Simulation summary

a-Ge33Te61Se6
functional: r2SCAN+rVV10
remark: a learned potential made the glass; this method failed its lab check; its conductivities tend to be low
Allen-Feldman thermal conductivity at 600 K: 0.135 W/mK

a-Si0.64Zr0.17Ca0.1Al0.09O1.172N0.456
functional: r2SCAN+rVV10
remark: a learned potential made the glass; this method failed its lab check; its conductivities tend to be low
Allen-Feldman thermal conductivity at 100 K: 0.416 W/mK
Allen-Feldman thermal conductivity at 150 K: 0.588 W/mK
Allen-Feldman thermal conductivity at 200 K: 0.709 W/mK
Allen-Feldman thermal conductivity at 250 K: 0.798 W/mK
Allen-Feldman thermal conductivity at 400 K: 0.956 W/mK
Allen-Feldman thermal conductivity at 500 K: 1.01 W/mK